{"compound": "clean monoclinic WO3(001)", "system": "ordered monolayer of the carboxylic acid C13H10O2 (R-COOH → RCOO* + H*, R = biphenyl-4-yl, H* on a surface anion), coverage 3.69 molecules nm⁻², 2 per surface cell", "method": "optB88-vdW on rev-vdW-DF2 geometries", "remark": "this kind of calculation missed its lab check; such changes were mostly too negative; protons moved, so the layer isn't quite the equation's product", "work function change upon coating (vacuum level shift, no band bending) [eV]": -2.32}
{"compound": "rutile-type TiO2–SnO2 superlattice with (110) interfaces", "system": "1 and 1 cation planes in turn, stress-free, space group Pm, the ideal rutile cell's axes a ≤ b, single domain at 0 K and fixed strain", "method": "DFT (LDA)", "remark": "the same calculation in r2SCAN+rVV10 missed its lab check; the cell is polar, so this may be a frozen ferroelectric's response; undoped rutile TiO2 comes out much too soft", "lowest principal static dielectric constant": 19.7, "middle eigenvalue of the static dielectric tensor": 23.7, "largest principal component of the total (electronic + ionic) static dielectric tensor": 121}
{"compound": "gas-phase dissociative ionization e⁻ + AlCl(OSiMe3) → Al(OSiMe3) + Cl⁺ + 2 e⁻", "method": "r²SCAN-D4//ωB97X-D3(BJ)", "remark": "not checked against measurements", "thermodynamic threshold energy at 0 K [eV]": 16.33}
{"compound": "CH3C(CH)N(ads) → CH3CN(ads) + CH(ads) on Mo(110)", "method": "rev-vdW-DF2", "remark": "this method missed its lab check", "ETS − EIS, with the adsorbed reactant as initial state [eV]": 0.61}
{"compound": "Ge (germanium)", "system": "phosphorus on a lattice site, defects of charge +1, ignoring scattering from mobile carriers", "method": "r²SCAN + T-matrix and Boltzmann transport", "remark": "this method missed its lab check on dopants that give free carriers", "defect concentration at which κ_latt(300 K) is 10% below its defect-free value [cm^-3]": 7.9e+19}
{"compound": "beta-silicon nitride", "system": "phosphorus atom occupying a nitrogen lattice site, charge +1, spin 1/2, on the N site with 3 Si at a mean 1.73 Å, about C3h symmetry, nucleus: Si with 4 N at 1.73 to 1.76 Å, 3.38 Å from the atom with the most spin, mean of 6 alike", "method": "DD-PBE0 on HSE06 geometries", "remark": "this charge is never the stable one", "net unpaired spin inside the atomic Voronoi polyhedron [electrons]": 0.000}
{"compound": "gas-phase reaction TeHMe → TeMe + H", "method": "a collision-limit estimate on PBE0-D3(BJ)", "remark": "not checked against measurements; spin-orbit coupling is treated only roughly", "log10 of the upper-bound first-order rate constant (s⁻¹) in the high-pressure limit at 200 °C": -12.8, "log10 of the upper-bound first-order rate constant (s⁻¹) in the high-pressure limit at 300 °C": -7.8, "log10 of the upper-bound first-order rate constant (s⁻¹) in the high-pressure limit at 400 °C": -4.3}
{"compound": "vacuum-separated ZrO2 (100) slab containing 6 cation planes and constructed from the nonpolar orthorhombic structure (space group Pbcn)", "system": "indexed with a = 5.0 Å, b = 5.6 Å, c = 5.2 Å, coverage of 2 H2O per 29 Å² on each surface", "method": "HSE06 on r²SCAN+rVV10 geometries", "remark": "not checked against measurements; the Pbcn crystal isn't quite a minimum; sensitive to the arrangement of H; the k-mesh can miss a band edge", "ionization energy averaged over both surfaces [eV]": 6.85, "electron affinity averaged over both surfaces [eV]": 0.82, "computed Eg (counting any surface states) [eV]": 6.03}
{"compound": "α-cristobalite SiO2(101) slab bearing 4.9 single silanols (≡Si-OH) per square nanometer of surface", "system": "band of the symmetric C-H stretch of CH3 bonded to Si (2 modes per cell) at the reacting site after the step O-H* + SiMe2(NMe2)2 → O-SiMe2(NMe2)* + HNMe2, in-plane cell area of 1.6 nm²", "method": "r²SCAN+rVV10", "remark": "the product may have lower forms", "mean length of the bonds involved in the stretch [Å]": 1.094, "Cartesian force constant of the bonded pair projected onto the bond axis [eV/Å²]": 30.1}
{"compound": "carbon-doped oxide (SiCOH) with one CH3 per Si (amorphous Si22C22O33H66 model)", "system": "reaction Si-CH3 + HCl → Si-Cl + CH4 of one molecule with one Si-CH3 bond, attack on Si bonded to 3 O and 1 C, cleaving one typical 1.84 Å bond to C that carries 3 H and 1 Si, at 109°, 112° and 112° to that bond", "method": "PBE0-D3(BJ) on r²SCAN+rVV10 geometries", "remark": "the same calculation in r2SCAN+rVV10 missed its lab check on reaction energies; the glass is a bond-switching model", "overall reaction energy from the separated molecule and glass to the reacted glass and gaseous by-product (negative if exothermic) [eV]": -1.04}
{"compound": "H-terminated GaN(0001) apart from the reaction site", "system": "reaction H2(g) + C2H5* → H* + C2H6(g) (exchange with a surface group; the molecule's H atom bonds to the surface group's C atom, and the rest of the molecule stays on the surface) at a surface Ga atom, three out of four top-layer atoms carry H, as does an Ga next to the site, 1.05 nm² simulation cell", "method": "transition-state theory on rev-vdW-DF2//r²SCAN+rVV10", "remark": "not checked against measurements", "log rate (base 10, s⁻¹ per free site) with the gas at 1 Torr as the initial state, at 700 °C": -0.9, "log rate (base 10, s⁻¹ per free site) with the gas at 1 Torr as the initial state, at 900 °C": -0.1, "log rate (base 10, s⁻¹ per free site) with the gas at 1 Torr as the initial state, at 1100 °C": 0.5}
{"compound": "nitrogen substituting for oxygen in amorphous indium gallium zinc oxide (In:Ga:Zn = 5:1:6)", "system": "originally fourfold-coordinated O site, 1.99 Å to Zn, 2.05 Å to In, 2.12 Å to Zn, 2.31 Å to In", "method": "HSE06 (relaxed in HSE06)", "remark": "a learned potential made the glass; not checked against measurements, and a related check on crystals missed; the RPA puts such levels lower in energy; one site in one model", "transition level ε(+/−) measured down from the CBM [eV]": 0.62}
{"compound": "wurtzite-structure AlN containing 8.33 at.% calcium and 8.33 at.% titanium relative to total cations", "system": "(0001) thin film under -2% biaxial strain, one quasirandom Al40Ca4Ti4N48 supercell", "method": "r²SCAN+rVV10", "V per cation [Å3]": 21.43, "c/a axial ratio": 1.635, "mean wurtzite internal parameter u": 0.3788, "σin-plane, mean (+ tensile, − compressive) [GPa]": -8.3}
{"compound": "the gas-phase dissociative electron attachment e⁻ + 1-C4H8 → C2H5 + C2H3⁻", "system": "parent molecule: 1-butene", "method": "ωB97M-V//ωB97X-D3(BJ)", "remark": "not checked against measurements", "thermodynamic threshold energy at 0 K [eV]": 3.54}
{"compound": "NbAs (niobium arsenide)", "space_group": "No. 109", "system": "free-standing (001) nanofilm (thickness 2.36 nm), thickness: 16 atomic layers, surfaces: nonequivalent, top termination: Nb", "method": "DFT (r2SCAN)", "remark": "not checked against measurements; magnetic here, unlike the bulk, perhaps spuriously", "excess energy with respect to bulk at 0 K [eV atom⁻¹]": 0.185, "effective surface energy γ_eff at 0 K (excess energy per nominal area) [J/m2]": 1.97}
{"compound": "gas-phase electron-impact dissociative ionization e + Rh(CO)(NH3) → Rh(NH3)⁺ + CO + 2e", "method": "PBE0-D3(BJ)//ωB97X-D3(BJ)", "remark": "not checked against measurements", "thermodynamic threshold energy at 0 K [eV]": 8.74}